DFT results

Sr4PtAl6O12 [#217] was studied in DFT (r2SCAN), where its ΔHf equals -3.08 eV/atom.
the (001) Ca2ZrHO2 surface [#129] was studied in r²SCAN+rVV10, where its surface energy per unit area equals 0.73 J m⁻².
Within DFT (r2SCAN), the (12-1) surface of AcThB2C2 [P-1] is found to have a surface energy per unit area of 0.88 J m⁻².
Within HSE (25% exact exchange in Si, 33% in Ge), Ga-doped Ge (10^20.33 cm⁻³) grown at 900 °C is found to have a thermal ionisation energy of the acceptor of 0.00983 eV.